Calculated properties

Crystal  Symmetry  Case  Method  Remark  Vacuum work function [eV]
Pd6Zn2B  -  (111) film, about 9 Å thick (on the ordered crystal's own axes)  r2SCAN  -  4.75
Ba4Zn2In  R-3m  (0001) surface, 9.3 Å film  r2SCAN  -  2.18
Cr3Rh4  I4/mmm  (100) facet, film thickness 3.9 Å  PBEsol  -  4.50
CaLaZn  I4mm  (100) facet, film thickness 7.2 Å  r2SCAN  -  2.87
CaMgAu2  P4/mmm  (110) surface, 12.1 Å film  HSE06  -  3.33
Ta4WRu  -  (110) film, about 9 Å thick, with Fe for the outermost Ru  r2SCAN  -  4.61
PrRh2Si2  I4/mmm  (100) facet, film thickness 4.0 Å  PBEsol+U  -  4.12
Ir2NiCu2Al5  Amm2  (010) facet, film thickness 8.3 Å  HSE06  -  4.78
In3Cu2Co2Sb3  P3m1  (11-20) facet, film thickness 6.2 Å  BEEF-vdW  -  4.32
AuCu2In4  C2/m  (100) surface, 10.7 Å film  mBEEF  -  4.32
ScHf4N4  I4/m  (001) facet, film thickness 6.7 Å  r²SCAN+D3(BJ)-ATM+SOC  -  2.40
BaCa2Mg2Sn2  R-3m  (10-11) facet, film thickness 13.0 Å  PBEsol  -  3.42
SrCa2Mg2Ga2  R-3m  (11-20) facet, film thickness 12.1 Å  r2SCAN  -  3.38
Ti6CSb2  Fm-3m  (101) surface, 4.8 Å film  PBEsol  -  4.12
HfGeS  P4/nmm  (100) facet, film thickness 9.0 Å  r2SCAN  -  4.53
Sc6MoAs2  P-62m  (10-10) facet, film thickness 6.3 Å  PBEsol  -  3.04
Ag3Sn  -  (0001) film, about 7 Å thick, with Bi for the outermost Sn  PBEsol  doubtful  4.35
LaZn4  Cmcm  (100) surface, 6.2 Å film  HSE06  -  3.68
Ta2AlO6  P42/mnm  (100) facet, film thickness 7.0 Å  TASK  -  3.46
beta-zirconium monosilicide  -  (100) facet, film thickness 11.2 Å  r²SCAN+D3(BJ)-ATM  -  3.96
Hf6Zn7  R-3m  (10-11) surface, 13.3 Å film  PBEsol  -  3.80
NiCu3  I4/mmm  (100) facet, film thickness 8.9 Å  HISS  -  4.55
LaSi (lanthanum monosilicide)  -  (001) surface slab, ca. 12 Å thick, outermost lanthanum exchanged for strontium  PBEsol  -  3.07
MgMnAu2  -  (110) surface slab, ca. 9 Å thick, outermost magnesium exchanged for zinc  HSE06  doubtful  4.44